Calculated properties

At the GGA-PBE level, Li1 Pt1(11-20) [No. 187] (6.9 Å slab) shows a surface energy γ of 1.45 J/m².